DFT results

Q: What does r²SCAN give for orthorhombic Ga3AlP2As2 (Fmm2, no. 42) ([010]–[001] shear strain: +5.4%)?
A: The lowest zone-center optical phonon frequency (negative if imaginary) is 98.44 cm-1, the relative permittivity ε_r (electronic contribution, averaged over directions) is 9.684 and the directionally averaged long-wavelength refractive index is 3.112.

Task: estimate the vdW-DF-cx result for MgGa2Se2Te2 (C2) (+1% biaxial strain in the (100) plane).
Answer: calculated E_g^dir 1.411 eV

Task: estimate the PBEsol result for triclinic AlPS2TeSe (P1, no. 1) (1:1 superlattice).
Answer: bulk modulus B_0 21 GPa

Task: estimate the PBEsol result for monoclinic Mg2Sc2MoWO8 (C2/m, no. 12) (under 5 GPa) (remark: not the ground state; without LO-TO splitting).
Answer: highest phonon wavenumber at q = 0 (without LO–TO splitting) 689 cm-1

Task: estimate the r2SCAN+rVV10 result for CaSn2Pb2S5 (Imm2).
Answer: ΔH_f -0.98 eV/atom

Q: What does PBEsol give for B4As3P (P-43m)?
A: The optical anisotropy Δn (n_e − n_o) is 0.000.

Q: What does PBEsol give for rhombohedral Mg2Cd3SSe4 (R3m, no. 160) ((0001) biaxial strain, ε = -0.75%)?
A: The mean atomic volume is 26.4 Å³/atom.

Q: What does MACE-MPA-0 (machine-learned potential) give for SrAuNiZn (R3m)?
A: The lowest zone-center optical phonon frequency (negative if imaginary) is 36.46 cm-1.

Task: estimate the vdW-DF3-opt1 result for monoclinic K2ZnZrS4 (P2/m, no. 10).
Answer: mean atomic volume 22.1 Å³/atom

Q: What does PET-OMat-S (machine-learned potential) give for LiScSSe (P3m1) (remark: without LO-TO splitting)?
A: The highest phonon wavenumber at q = 0 (without LO–TO splitting) is 379 cm-1.

Task: estimate the LDA result for orthorhombic FePb (Cmmm, no. 65).
Answer: calculated E_g 0.00 eV

Q: What does HSE06 give for cubic Ba3MgN (Pm-3m, no. 221)?
A: The ΔH_f is -0.17 eV/atom.

Q: What does WC give for tetragonal AlBN2 (P-4m2, no. 115) (under 7.5 GPa)?
A: The mean atomic volume is 7.9 Å³/atom.

Q: What does r²SCAN give for SrAu2CuGe (Imm2)?
A: The DOS within ~0.2 eV of E_F is 0.386 states/eV per atom, the free-carrier plasma energy averaged over all directions is 4.757 eV and the direction-averaged resistivity scaling figure of merit (ρ_0λ) is 15.98 10⁻¹⁶ Ω m².

Task: estimate the r2SCAN+D3(BJ) result for trigonal ZrPtS3Te (P3m1, no. 156) (+1% biaxial strain parallel to (0001), zero out-of-plane strain) (remark: without LO-TO splitting).
Answer: highest phonon wavenumber at q = 0 (without LO–TO splitting) 321 cm-1

Q: What does r²SCAN give for tetragonal Ta2RhPd (P4/mmm, no. 123)?
A: The DOS within ~0.2 eV of E_F is 0.750 states/eV per atom, the mean magnitude of the group velocity on the Fermi surface is 5.044 10⁵ m/s, the free-carrier plasma energy averaged over all directions is 6.328 eV, the in-plane Drude plasma frequency is 6.472 eV, the Drude plasma energy ħω_p along the c axis is 6.030 eV and the direction-averaged resistivity scaling figure of merit (ρ_0λ) is 7.281 10⁻¹⁶ Ω m².

Task: estimate the r²SCAN result for CaZn3Al4 (P4/mmm).
Answer: DOS within ~0.2 eV of E_F 0.287 states/eV per atom

Task: estimate the HISS+SOC result for tetragonal CsKOsO4 (I-4, no. 82).
Answer: mean atomic volume 26.1 Å³/atom

Q: What does evGW@r2SCAN give for tetragonal Cu3In3SiSe8 (P-4, no. 81) (in the unit cell of Cu3Ga3SiSe8)?
A: The calculated E_g is 1.33 eV.

Task: estimate the PBEsol result for rhombohedral MgCdSe2 (R3m, no. 160) (uniaxial strain ∥ [0001]: -3.6%).
Answer: mean atomic volume 26.8 Å³/atom

Task: estimate the PBEsol result for tetragonal In4P2AsSb (I-4, no. 82).
Answer: bulk modulus B_0 57 GPa

Task: estimate the MEAM (force field) result for NiAl3 (C2/m) (+2% uniaxial strain along [100]).
Answer: energy relative to the unstrained structure 4.753 meV per atom and uniaxial stress σ (positive in tension) 1.720 GPa

Q: What does r²SCAN give for monoclinic Na2BiSbSe4 (P2/m, no. 10)?
A: The mean atomic volume is 26.4 Å³/atom.

Q: What does HISS give for trigonal CdHg5S4Te2 (P3m1, no. 156) (uniaxial strain ∥ [11-20]: +1%)?
A: The calculated E_g is 0.00 eV.

Task: estimate the HSE06 result for Ba2Sn3O8 (C2/m) (+0.75% biaxial strain in the (001) plane) (remark: without LO-TO splitting).
Answer: highest phonon wavenumber at q = 0 (without LO–TO splitting) 628 cm-1

Q: What does HISS+SOC give for Nb2WTiC4 (Cm)?
A: The mean atomic volume is 10.8 Å³/atom.

Task: estimate the PET-OMat-S (machine-learned potential) result for orthorhombic W3Mn (Cmmm, no. 65).
Answer: mean atomic volume 15.0 Å³/atom

Q: What does MACE-MPA-0 (machine-learned potential) give for tetragonal W5Mo4 (I4/mmm, no. 139) (under 10 GPa)?
A: The mean atomic volume is 15.5 Å³/atom.

Q: What does rVV10 give for monoclinic PtSeSO8 (Cm, no. 8) ((010) biaxial strain, ε = -1.6%)?
A: The mean atomic volume is 13.8 Å³/atom.

Task: estimate the PET-OMat-S (machine-learned potential) result for orthorhombic Hf5ZrAuSn (Pmm2, no. 25).
Answer: bulk modulus B_0 118 GPa

Task: estimate the r2SCAN+D3(BJ)-ATM+SOC result for CsRbGe2F6 (Pm).
Answer: ΔH_f -2.65 eV/atom

Task: estimate the PBEsol result for orthorhombic TaWZr2C4 (Pmm2, no. 25).
Answer: bulk modulus B_0 257 GPa